Simulation summary

HfTi5N6 in P-31m, no. 162, on the lattice of HfMo5N6
functional: GGA-PBE
mean density of states in a window of roughly ±0.4 eV centred on EF: 0.602 states/eV per atom

Pt3Ni5Ge3Si5 in Pm, no. 6
functional: GGA-PBEsol
mean density of states in a window of roughly ±0.4 eV centred on EF: 0.305 states/eV per atom